* Q³ α-cristobalite SiO₂(101) surface (4.9 SiOH nm⁻²), band of the bend of OH bonded to Si (one mode per cell) at the reacting site after the step O-HfCl(OH)2* + H2O → O-Hf(OH)3* + HCl (earlier: HfCl4 binds at O-H and loses Cl as HCl, then H2O replaces the grafted group's Cl with OH, releasing HCl (twice)), 1.6 nm² cell: r²SCAN+rVV10 (remark: such values missed their lab check in r2SCAN+rVV10; the product may have lower forms) harmonic wavenumber 1089 cm⁻¹, harmonic frequency with H replaced by D 809 cm⁻¹